AgHf2N in #63
functional: DFT (r2SCAN)
elastic constant (C11): 321 GPa
elastic constant (C12): 68.4 GPa
elastic constant (C13): 103 GPa
elastic constant (C22): 245 GPa
elastic constant (C23): 117 GPa
elastic constant (C33): 318 GPa

Al4NiSc2Ge2 in #139
functional: DFT (r2SCAN)
elastic constant (C11): 195 GPa
elastic constant (C12): 51.1 GPa
elastic constant (C13): 57.2 GPa
elastic constant (C33): 220 GPa
elastic constant (C44): 57.9 GPa
elastic constant (C66): 68.4 GPa

Ta2TiGe6 in #21
functional: DFT (r2SCAN)
elastic constant (C44): 103 GPa
elastic constant (C55): 103 GPa
elastic constant (C66): 121 GPa

MnAs2Te4 in C2/m
functional: r2SCAN+rVV10
elastic constant (C44): 3.8 GPa
elastic constant (C55): 15.0 GPa
elastic constant (C66): 32.5 GPa
elastic constant (C15): -0.3 GPa
elastic constant (C25): 2.4 GPa
elastic constant (C35): 0.7 GPa

AuGaS2 in Cc
functional: DFT (r2SCAN)
elastic constant (C44): 21.0 GPa
elastic constant (C55): 35.6 GPa
elastic constant (C66): 23.6 GPa
elastic constant (C15): 12.9 GPa
elastic constant (C25): 5.4 GPa
elastic constant (C35): 7.0 GPa

Ag2SrBa in #225
functional: DFT (r2SCAN)
elastic constant (C11): 45.9 GPa
elastic constant (C12): 19.2 GPa
elastic constant (C44): 13.2 GPa

Cu4La3Ge2 in #12
functional: DFT (r2SCAN)
elastic constant (C11): 117 GPa
elastic constant (C12): 55.2 GPa
elastic constant (C13): 58.3 GPa
elastic constant (C22): 148 GPa
elastic constant (C23): 52.7 GPa
elastic constant (C33): 119 GPa

ZnAs in #8
functional: DFT (r2SCAN)
elastic constant (C46): 13.3 GPa

Fe2YBaO5 in #51
functional: r2SCAN+U
elastic constant (C44): 45.3 GPa
elastic constant (C55): 43.0 GPa
elastic constant (C66): 117 GPa

Al2Ni2Ca in #129
functional: DFT (r2SCAN)
elastic constant (C11): 140 GPa
elastic constant (C12): 53.6 GPa
elastic constant (C13): 83.2 GPa
elastic constant (C33): 111 GPa
elastic constant (C44): 29.7 GPa
elastic constant (C66): 21.7 GPa

AlTi4Ge7 in #119
functional: DFT (r2SCAN)
elastic constant (C11): 246 GPa
elastic constant (C12): 91.2 GPa
elastic constant (C13): 54.5 GPa
elastic constant (C33): 195 GPa
elastic constant (C44): 84.1 GPa
elastic constant (C66): 117 GPa

AuAg2SiTe4 in #121
functional: r2SCAN+rVV10
elastic constant (C11): 61.7 GPa
elastic constant (C12): 48.9 GPa
elastic constant (C13): 51.1 GPa
elastic constant (C33): 64.4 GPa
elastic constant (C44): 16.2 GPa
elastic constant (C66): 18.9 GPa

AlGa3Ti4 in #47
functional: DFT (r2SCAN)
elastic constant (C11): 201 GPa
elastic constant (C12): 89.4 GPa
elastic constant (C13): 88.1 GPa
elastic constant (C22): 202 GPa
elastic constant (C23): 89.5 GPa
elastic constant (C33): 202 GPa

Sn4AgSc2 in #139
functional: DFT (r2SCAN)
elastic constant (C11): 130 GPa
elastic constant (C12): 34.8 GPa
elastic constant (C13): 46.2 GPa
elastic constant (C33): 109 GPa
elastic constant (C44): 25.4 GPa
elastic constant (C66): 21.6 GPa

Ca5SrO6 in #12
functional: DFT (r2SCAN)
elastic constant (C11): 213 GPa
elastic constant (C12): 60.7 GPa
elastic constant (C13): 62.8 GPa
elastic constant (C22): 211 GPa
elastic constant (C23): 62.5 GPa
elastic constant (C33): 210 GPa

Pd5TiP in #123
functional: DFT (r2SCAN)
elastic constant (C11): 244 GPa
elastic constant (C12): 178 GPa
elastic constant (C13): 141 GPa
elastic constant (C33): 272 GPa
elastic constant (C44): 65.2 GPa
elastic constant (C66): 94.9 GPa